When cerium nitride (#225) is calculated with LAK, the magnetic moment is 0.45 μB/atom. When cubic vanadium nitride is calculated with r2SCAN-L (remark: in its own antiferromagnetic order), the magnetic moment is 0.00 μB/atom.